Calculated properties

* amorphous In-Ga-Zn-O (In:Ga:Zn = 2:1:2), Zn atom (bonded to 4 O; 2.56 Å from the defect) at interstitial H (charge +1; as a hydroxyl; nearest metals Zn at 2.4 Å, In at 2.5 Å, Ga at 2.5 Å, Ga at 2.5 Å and Zn at 2.6 Å): DFT (r2SCAN) (remark: not checked against measurements; a learned potential made the glass; without the cell's charged background, about 0.2 eV higher per unit of positive charge; with the core hole its sign may differ) Zn 1s XPS binding energy shift (initial-state approximation) referenced to the mean of all Zn sites in the defect-free film 0.05 eV, change in the atom's initial-state Zn 1s binding energy on introducing the defect 0.15 eV
* amorphous In-Ga-Zn-O (In:Ga:Zn = 2:1:1), O atom (neighbours Ga at 2.01 Å (which has 5 O), In at 2.03 Å (4 O), In at 2.27 Å (5 O), In at 2.27 Å (5 O); 2.59 Å from the defect) at an O vacancy (charge 0; the missing O was bonded to 4 In; nearest metals In at 1.7 Å, In at 1.9 Å, In at 2.4 Å, In at 2.7 Å and In at 3.6 Å): LAK with a full core hole on r2SCAN geometries (remark: such values missed their lab check; a learned potential made the glass) O K-edge absorption onset shift relative to the same atom without the defect -0.42 eV, O K-edge XAS centroid shift vs. the same atom in the defect-free structure -0.22 eV